First-principles data

Task: estimate the PBEsol result for LaCoBN (P4/nmm).
Answer: electrical resistivity at 300 K 27.1 micro-ohm cm

Q: What does PBEsol give for TaIrPtNi (I-4m2)?
A: The electrical resistivity at 300 K is 15.6 micro-ohm cm.

Task: estimate the PBEsol result for ordered Ba<sub>0.5</sub>Ca<sub>0.5</sub> (R-3m).
Answer: electrical resistivity at 300 K 49.2 micro-ohm cm

Task: estimate the PBEsol result for HfW<sub>2</sub>TiSi<sub>4</sub> (Pm) (remark: doubtful).
Answer: electrical resistivity at 300 K 58.5 micro-ohm cm

Q: What does r²SCAN give for Nb<sub>2</sub>WAlC<sub>2</sub> (P6<sub>3</sub>mc)?
A: The electrical resistivity at 300 K is 66.7 micro-ohm cm.

Task: estimate the r²SCAN result for NbGa3 (I4/mmm) (+1.6% uniaxial strain along [001]) (remark: doubtful).
Answer: electrical resistivity at 300 K 25.8 micro-ohm cm

Q: What does r²SCAN give for B19 VPt (Pmma)?
A: The electrical resistivity at 300 K is 27.4 micro-ohm cm.

Q: What does PBEsol give for HfVC (Pmn2<sub>1</sub>)?
A: The electrical resistivity at 300 K is 47.9 micro-ohm cm.